Calculated properties

* CaAuMg2Ga (Fmm2, no. 42): PBEsol bulk modulus 52 GPa
* ZrSnPtS6 (Cm), sheet, 2 layers: optB88-vdW calculated smallest direct gap 1.490 eV
* MgRh2Al (P4/mmm, no. 123), (110)-oriented surface, thickness t = 10.6 Å: SCAN+rVV10 WF 4.6 eV
* Hf4Nb2Al3C3 (C2/c, no. 15): LAK DOS within ~0.4 eV of EF 0.322 states/eV per atom
* RaAs2O6 (P-31m), (10-11) surface, 3.5 Å film: r²SCAN+rVV10 ionization potential 7.0 eV
* Ir15SbSi20 (Cm, no. 8): HSE06 DOS within ~0.4 eV of EF 0.145 states/eV per atom
* RbH2OF (Pnma, no. 62), Se-for-F substitution, site fraction 1/8: SevenNet-0 (machine-learned potential) substitutional energy 4.6 eV
* Zr3Ti2Ir3 (P63/mcm), neutral Ti-on-Ir antisite, 32-atom cell, from the pure elements: r²SCAN E_form 3.0 eV
* BaGeP2 (I-42d): LDA harmonic mean of the directional hole effective masses 0.356 m_0
* ZrNi4Ag (F-43m, no. 216), neutral vacancy on the Ag sublattice, supercell of 24 atoms: vdW-DF-C09 DOS within ~0.4 eV of EF 0.821 states/eV per atom
* HgZn2S2Te (P3m1, no. 156), Cl-for-S substitution (next to 1 Hg and 3 Zn), site fraction 1/8: PBEsol calculated energy gap between occupied and unoccupied states 0.000 eV
* Rb3Na2AuSb2 (R-3m, no. 166), (11-20)-oriented surface, thickness t = 11.5 Å: HISS ionization potential 3.0 eV
* EuHgPb (P63mc, no. 186), (10-10)-oriented surface, thickness t = 12.9 Å: r²SCAN (remark: doubtful: the average over energy may be far from the value at the Fermi level itself, and can even change the other way) DOS within ~0.2 eV of EF 1.071 states/eV per atom, degree of spin polarisation around EF 79.69 %
* Hf2In4Ga (P4/mbm, no. 127), (100)-oriented surface, thickness t = 15.0 Å: r²SCAN γ_surf 1.4 J/m^2
* NbSn2 (I4/mcm, no. 140): SCAN+rVV10 DOS within ~0.2 eV of EF 0.571 states/eV per atom
* ordered MoS0.5SeTe0.5, P-for-Se substitution (site 2 of 2) in a sheet, site fraction 1/12: HISS (remark: doubtful) electron affinity χ 4.6 eV
* CuIn5 (I4/mcm, no. 140), (100)-oriented surface, thickness t = 10.4 Å: r²SCAN γ_surf 0.5 J/m^2
* V8AlGe2 (C2/m, no. 12), (001)-oriented surface, thickness t = 16.8 Å: r²SCAN+D3(BJ)-ATM (remark: doubtful: a missing or small moment may come from starting with too little spin, or none) WF 3.7 eV
* ordered Mg0.125Cd0.125Zn0.75O (Pm, no. 6), S-for-O substitution (site 5 of 8), site fraction 1/16: PBEsol substitutional energy 1.8 eV
* HfGeO4 (I41/amd): r²SCAN calculated smallest direct gap 5.059 eV
* cubic hafnium(IV) nitride (I-43d, no. 220), Cr-for-Hf substitution, site fraction 1/12: HSE06 substitutional energy 4.7 eV
* Mg2Cu3Zn (P63/mmc, no. 194), Au-for-Zn substitution, site fraction 1/6: PET-OMat-S (machine-learned potential) substitutional energy -0.2 eV
* TiPd14Sn (P4/mmm, no. 123), neutral vacancy on the Pd sublattice (site 5 of 5), supercell of 32 atoms: HSE06 DOS within ~0.4 eV of EF 0.579 states/eV per atom
* Nb3Si2 (P4/mbm, no. 127), Re-for-Si substitution, site fraction 1/12: HSE06 DOS within ~0.4 eV of EF 0.401 states/eV per atom
* RhPt5In2 (Pbam, no. 55), neutral Pt on the Rh site, vs. pure elements, 32 atoms/cell: HSE06 (remark: doubtful: it includes the strain energy of another functional's geometry) E_form -0.3 eV
* ordered NbAs0.25P0.75 (Cm, no. 8), neutral vacancy on the Nb sublattice (site 1 of 8), vs. pure elements, 32 atoms/cell: OFR2 (remark: doubtful: it includes the strain energy of another functional's geometry) E_form 4.2 eV
* Ti2InN (P63/mmc), (10-10) surface, 13.2 Å film: r²SCAN average nearest-neighbor distance ⟨dNN⟩ 2.279 Å, slab thickness d between the centres of the outermost atoms 13.02 Å, minimum interatomic distance 1.998 Å
* Cr2Ag2SbS6 (C2/m), (010) surface, 5.4 Å film: HSE06 average nearest-neighbor distance ⟨dNN⟩ 2.338 Å, slab thickness d between the centres of the outermost atoms 3.886 Å, minimum interatomic distance 2.279 Å
* 3R-niobium diselenide, Ta-for-Nb substitution, 8.33% Ta-doped: r²SCAN+D3(BJ) (remark: doubtful: the cells may differ in a second way, such as a distortion that only some of them made, so their differences needn't come from the stated change) DOS within ~0.4 eV of EF 0.621 states/eV per atom
* HfNb2Sb (Cmcm, no. 63), (001)-oriented surface, thickness t = 5.3 Å: HSE06 DOS within ~0.2 eV of EF 0.689 states/eV per atom
* L21 NbRu2Al, vanadium-for-Al substitution, site fraction 1/8: PET-OMat-S (machine-learned potential) substitutional energy 1.7 eV
* Fe2CoNi3 (Cmmm, no. 65), (010)-oriented surface, thickness t = 20.9 Å: PBEsol DOS within ~0.2 eV of EF 0.781 states/eV per atom, degree of spin polarisation around EF -60.33 %, maximum atom-resolved spin moment 2.981 μ_B